Calculated properties

| crystal | case | functional | length of the shortest bond between central Si and ligand C [Å] | largest Si–C separation between centre and ligand [Å] | θ_min(C–Si–C) [degrees] | largest angle subtended at Si by two C atoms [degrees] | minimum C–Si–Cp angle [degrees] | greatest angle between the Si–C and Si–Cp vectors [degrees] |
|---|---|---|---|---|---|---|---|---|
| gaseous SiCpMe3⁺ | doublet, cation of: (cyclopentadienyl)trimethylsilane | ωB97X-D3(BJ) | 1.853 | 3.637 | 113 | 114 | 83 | 115 |